Simulation summary

| Crystal | Space group | Case | Method | Remark | Typical distance from F to the nearest F [Å] | Typical distance from F to the nearest Rh [Å] | Typical distance from F to the nearest Al [Å] | Typical distance from Rh to the nearest Rh [Å] | Typical distance from Rh to the nearest Al [Å] | Typical distance from Al to the nearest Al [Å] |
|---|---|---|---|---|---|---|---|---|---|---|
| rhodium aluminide (RhAl) | Pm$\bar{3}$m | fluorine atoms randomly occupying rhodium lattice sites, c = 6.1/100 per lattice site, or 12% relative to Rh sites only | DFT-PBEsol | many defects may have changed form on relaxing | 2.81 | 2.65 | 1.94 | 2.92 | 2.54 | 2.91 |